When a (001)-oriented Ag$_2$Al surface (P4/nmm, no. 129) (12.0 Å thin film) is calculated with AM05, the work function φ is 4.4 eV.
We ran OFR2 on a (100)-oriented YRuZn$_2$ surface (I4/mmm, no. 139) (8.0 Å thin film) and found that its work function φ is 3.6 eV.
When a (110)-oriented Ir$_2$ZnAl surface (Fm$\bar{3}$m, no. 225) (6.3 Å thin film) is calculated with optB88-vdW, the work function φ is 5.0 eV.
We ran HSE06 hybrid DFT on a (110)-oriented Mo$_8$Ru surface (I4/mmm, no. 139) (13.2 Å thin film) and found that its work function φ is 4.8 eV.
When a (001)-oriented LaPt$_2$Ge surface (Cmcm, no. 63) (12.5 Å thin film) is calculated with HSE06 hybrid DFT, the work function φ is 3.5 eV.
When a (100) film of WIr3 (about 9 Å thick ({0001} on the underlying hexagonal axes), with Ni for the outermost Ir) is calculated with r2SCAN meta-GGA, the work function φ is 4.9 eV.
We ran HSE06 hybrid DFT on a thin film exposing the (100) face of YMnPdSi$_2$ (thickness ~8 Å, Re replacing the outermost Mn atoms) (remark: doubtful) and found that its work function φ is 4.4 eV.
When a (001)-oriented CaPtGe surface (P2$_1$/c, no. 14) (3.5 Å thin film) is calculated with HISS, the work function φ is 3.6 eV.
We ran PBEsol+SOC on a (100)-oriented Nb$_2$Fe surface (I4/mcm, no. 140) (6.0 Å thin film) and found that its work function φ is 4.2 eV.
When a thin film exposing the (110) face of RuPtNi$_2$Al$_2$ (thickness ~8 Å, Ge replacing the outermost Al atoms) is calculated with r2SCAN meta-GGA, the work function φ is 4.9 eV.
We ran DFT (PBEsol) on a (311)-oriented Po surface (Pm$\bar{3}$m, no. 221) (5.0 Å thin film) and found that its work function φ is 4.7 eV.
When a (11$\bar{2}$0)-oriented Nb$_3$CrAl$_2$C$_2$ surface (P3m1, no. 156) (7.6 Å thin film) is calculated with HSE06 hybrid DFT (remark: doubtful), the work function φ is 3.6 eV.
We ran AM05 on a (110)-oriented Ag$_2$Cu$_3$Al$_8$ surface (Cmmm, no. 65) (6.8 Å thin film) and found that its work function φ is 4.2 eV.
When a (001)-oriented Sc$_6$Ru$_5$Sn surface (Immm, no. 71) (6.8 Å thin film) is calculated with HSE06 hybrid DFT, the work function φ is 4.0 eV.
We ran DFT (PBEsol) on the (110) surface of TiTaW2 (F-43m) (4.5 Å film) and found that its work function φ is 4.6 eV.
We ran DFT (PBEsol) on a (100)-oriented In$_6$GaSn$_2$ surface (C2/m, no. 12) (18.6 Å thin film) and found that its work function φ is 4.1 eV.
When the (11-20) surface of Au4In2Sb (R-3m) (7.2 Å film) is calculated with HSE12, the work function φ is 4.4 eV.
We ran r2SCAN meta-GGA on a (010)-oriented Pd$_5$Au$_4$Ag$_2$ surface (P$\bar{1}$, no. 2) (14.5 Å thin film) and found that its work function φ is 5.0 eV.
When a (001)-oriented Sc$_5$Bi$_4$Se surface (I4/mmm, no. 139) (14.6 Å thin film) is calculated with DFT (PBEsol), the work function φ is 4.0 eV.
We ran r2SCAN+SOC on a (001)-oriented Ba$_3$CaMg surface (Cmcm, no. 63) (6.2 Å thin film) and found that its work function φ is 2.4 eV.
When a (110)-oriented HfAuCuZn surface (F$\bar{4}$3m, no. 216) (6.7 Å thin film) is calculated with r2SCAN meta-GGA, the work function φ is 4.2 eV.
When a (001)-oriented OsGa$_2$ surface (Fddd, no. 70) (6.5 Å thin film) is calculated with HSE06 hybrid DFT (remark: doubtful: the k-mesh, or the interpolation on it, may be too coarse), the work function φ is 4.7 eV.
When a (110)-oriented ScIrCoGa surface (F$\bar{4}$3m, no. 216) (12.9 Å thin film) is calculated with DFT (PBEsol), the work function φ is 4.3 eV.
We ran DFT-LDA on a (100)-oriented MoSi2-type Au$_2$Al surface (6.7 Å thin film) and found that its work function φ is 4.7 eV.
When a (101)-oriented ScTi$_2$Ga$_4$ surface (I4/mmm, no. 139) (16.6 Å thin film) is calculated with DFT-LDA, the work function φ is 4.6 eV.
When a (11$\bar{2}$0)-oriented CaYTeSe surface (R3m, no. 160) (8.4 Å thin film) is calculated with MVS, the work function φ is 2.6 eV.
When a (100)-oriented Mo$_2$As$_3$ surface (P2$_1$/m, no. 11) (12.0 Å thin film) is calculated with TM, the work function φ is 5.1 eV.
When the (101) surface of Ta3B2 (P4/mbm) (8.7 Å film) is calculated with DFT (PBEsol), the work function φ is 4.0 eV.
When a (10$\bar{1}$0)-oriented Y$_2$PdAs$_2$ surface (P6$_3$mc, no. 186) (3.7 Å thin film) is calculated with r2SCAN meta-GGA, the work function φ is 3.9 eV.
We ran r2SCAN meta-GGA on a (001)-oriented Ti$_2$ZnN surface (Cmcm, no. 63) (8.3 Å thin film) and found that its work function φ is 3.8 eV.
We ran HISS on a (100)-oriented Pd$_3$Se surface (Cmcm, no. 63) (7.7 Å thin film) and found that its work function φ is 4.5 eV.
When a (11$\bar{2}$0)-oriented Ta$_2$NbWC$_2$ surface (P3m1, no. 156) (7.7 Å thin film) is calculated with HSE06 hybrid DFT, the work function φ is 3.6 eV.